MoReSe4 (space group Cm), sheet, 1 layer; PBE+D3(BJ); WF 4.32 eV
monoclinic Ga3AlP2As2 (010) (space group No. 8), 9.9 Å thick film; PBEsol+D3; theoretical minimum direct band gap 1.185 eV